Computed values

When a (101)-oriented surface of Al1 Pb2 Zr5 in I4/mcm (d_slab = 12.3 Å) is calculated with DFT-PBEsol, the average DOS within approximately ±0.2 eV of the Fermi level is 1.060 states/eV per atom. We ran BEEF-vdW on a (11-20)-oriented surface of La2 O3 Y1 in P-3m1 (d_slab = 10.5 Å) and found that its average DOS within approximately ±0.2 eV of the Fermi level is 0.508 states/eV per atom. When a (110)-oriented surface of Ag1 Pd2 Sb1 in Fm-3m (d_slab = 11.4 Å) is calculated with r2SCAN+SOC, the average DOS within approximately ±0.2 eV of the Fermi level is 0.500 states/eV per atom. We ran DFT (r2SCAN) on a (110)-oriented surface of Co1 Pt3 in Pmmm (d_slab = 4.4 Å) (remark: doubtful) and found that its average DOS within approximately ±0.2 eV of the Fermi level is 1.139 states/eV per atom and its electron spin polarization in an energy window around EF is -28.21 %. When a (11-20)-oriented surface of Al2 C2 Ta1 Ti3 in P3m1 (d_slab = 7.6 Å) is calculated with hybrid DFT (HSE06), the average DOS within approximately ±0.2 eV of the Fermi level is 0.380 states/eV per atom. We ran hybrid DFT (HSE06) on a (010)-oriented surface of Ta11 W1 in Cmmm (d_slab = 20.8 Å) and found that its average DOS within approximately ±0.2 eV of the Fermi level is 0.948 states/eV per atom. When a (11-20)-oriented surface of Ta1 Ti1 W1 in P3m1 (d_slab = 9.0 Å) is calculated with hybrid DFT (HSE06), the average DOS within approximately ±0.2 eV of the Fermi level is 0.752 states/eV per atom. We ran HSE06+D3(BJ) on a sheet of NbWS2Se2 in C2/m (1 layer) and found that its average DOS within approximately ±0.2 eV of the Fermi level is 0.341 states/eV per atom. When CrIr5 in Amm2 is calculated with DFT (r2SCAN), the average DOS within approximately ±0.2 eV of the Fermi level is 0.859 states/eV per atom, the shear modulus (VRH average) is 170.4 GPa, the Young's modulus (Voigt–Reuss–Hill average) is 442.2 GPa, the Poisson's ratio (Voigt–Reuss–Hill average) is 0.298, the longitudinal sound speed in the polycrystalline material is 5.390 km/s and the transverse elastic wave velocity in the polycrystal is 2.893 km/s. When Fe4 Hf5 Mn1 in P4/mmm is calculated with r2SCAN+rVV10, the average DOS within approximately ±0.2 eV of the Fermi level is 0.317 states/eV per atom and the electron spin polarization in an energy window around EF is -49.68 %. When VTc in Pm-3m is calculated with DFT-PBEsol, the average DOS within approximately ±0.2 eV of the Fermi level is 0.402 states/eV per atom and the mean carrier speed at the Fermi energy is 5.981 10⁵ m/s. We ran hybrid DFT (HSE06) on a film, in (110) orientation, of Nb1 O4 Ti1 (film thickness ca. 7 Å, Miller indices {100} in the underlying tetragonal lattice, S substitution at the outermost O positions) and found that its average DOS within approximately ±0.2 eV of the Fermi level is 0.248 states/eV per atom. When a (110)-oriented surface of Nb4 Ru1 in C2/m (d_slab = 12.7 Å) is calculated with WC, the average DOS within approximately ±0.2 eV of the Fermi level is 1.049 states/eV per atom. We ran DFT-PBEsol on a (110)-oriented surface of Ag1 Ir1 Sc2 in Fm-3m (d_slab = 9.3 Å) and found that its average DOS within approximately ±0.2 eV of the Fermi level is 0.673 states/eV per atom. When a (10-10)-oriented surface of Ca1 Cu2 Ge1 in P6_3/mmc (d_slab = 3.6 Å) is calculated with DFT (LDA) (remark: doubtful), the average DOS within approximately ±0.2 eV of the Fermi level is 0.395 states/eV per atom. When the (11-20) surface of Nb4InC2P in P-6m2 (4.8 Å film) is calculated with HSEsol, the average DOS within approximately ±0.2 eV of the Fermi level is 0.429 states/eV per atom. We ran DFT (r2SCAN) on a (110)-oriented surface of Ag2 Au3 Sn2 in C2/m (d_slab = 7.6 Å) (remark: doubtful: the cells may differ in a second way, such as a distortion that only some of them made, so their differences needn't come from the stated change) and found that its average DOS within approximately ±0.2 eV of the Fermi level is 0.297 states/eV per atom. We ran HISS on a (101)-oriented surface of Z phase (NbCrN) (d_slab = 8.3 Å) and found that its average DOS within approximately ±0.2 eV of the Fermi level is 0.299 states/eV per atom. When Ag2 Ga1 Sn1 Sr1 in Imm2 is calculated with BLYP, the average DOS within approximately ±0.2 eV of the Fermi level is 0.479 states/eV per atom. We ran HISS on a (001)-oriented surface of Ru2 V5 in C2/m (d_slab = 13.1 Å) and found that its average DOS within approximately ±0.2 eV of the Fermi level is 0.497 states/eV per atom. When Al3 Mn1 Ni2 in P4/mmm is calculated with PBEsol+SOC, the average DOS within approximately ±0.2 eV of the Fermi level is 0.437 states/eV per atom, the maximum spin magnetic moment on a single atom is 2.062 μB and the largest magnitude of the atomic orbital moment μL is 0.023 μB. We ran hybrid DFT (HSE06) on a (110)-oriented surface of Pd3 Te2 in Cmcm (d_slab = 11.1 Å) (remark: doubtful) and found that its average DOS within approximately ±0.2 eV of the Fermi level is 0.368 states/eV per atom. We ran r2SCAN+SOC on a (10-10)-oriented surface of Ba1 Cu1 Ga4 Pt2 in R-3m (d_slab = 4.9 Å) (remark: doubtful) and found that its average DOS within approximately ±0.2 eV of the Fermi level is 0.373 states/eV per atom. We ran DFT-PBEsol on a (11-20)-oriented surface of ζ-V4C3 (d_slab = 7.2 Å) and found that its average DOS within approximately ±0.2 eV of the Fermi level is 0.724 states/eV per atom.